BaSrZn4 (space group Immm)
functional: HISS
average volume per atom: 27.6 A^3/atom

Al4RhNi (space group I422)
functional: r2SCAN meta-GGA
average volume per atom: 14.9 A^3/atom